First-principles data

Crystal  Symmetry  System  Functional  Remark  Result  measured
Sn2Bi2S5  No. 8  -  SevenNet-l3i5 (machine-learned potential)  -  highest phonon frequency at q = 0 for the cell used in the calculation 243.8 cm⁻¹  -
Zr2V3Al  No. 166  -  r2SCAN+SOC  -  electronic density of states near the Fermi level (within about 0.2 eV) 1.668 states/eV per atom  -
La2AuGe  No. 225  -  LDA  -  electronic density of states near the Fermi level (within about 0.2 eV) 1.159 states/eV per atom; Fermi velocity averaged over the Fermi surface 2.585 10⁵ m/s  -
β-V2O5  -  ε = +2.4% along [100], all other strain components zero  LDA  -  E_strained − E_unstrained 3.606 meV per atom; σ (uniaxial, tension positive) 4.874 GPa  -
InGa6As4Sb3  Cm  -  PBEsol  -  formation energy per atom -0.19 eV/atom  -
MgLaAgAu  No. 160  -  HSE06  doubtful: it includes the strain energy of another functional's geometry  formation energy per atom -0.54 eV/atom  -
SnO  No. 31  applied [100]–[001] shear of +1.2%  DD-RSH-CAM  -  theoretical minimum vertical band gap 3.032 eV  unstrained SnO (P4/nmm): smallest direct gap 2.27 eV
Pd7Sb  Fm-3m  -  r2SCAN+SOC  -  volume per atom 15.5 Å³/atom  -
SrCa2NAs  No. 123  -  HSE06  -  theoretical minimum vertical band gap 1.060 eV; hole effective mass (harmonic mean over directions) 0.220 m0  -
famatinite-type Cu3AsSe4  -  uniaxial strain ε = +1.6% along [001]  PET-OMAD-S (machine-learned potential)  without LO-TO splitting  highest Γ-point phonon frequency 224 cm⁻¹  -
CdPbS2  P4/mmm  -  SCAN+rVV10  -  theoretical band gap 0.00 eV  -
CrSi2  Fddd  -  HSEsol  -  theoretical band gap 0.79 eV  CrSi2 (P6222): band gap 0.36 eV (single crystal, indirect, optical)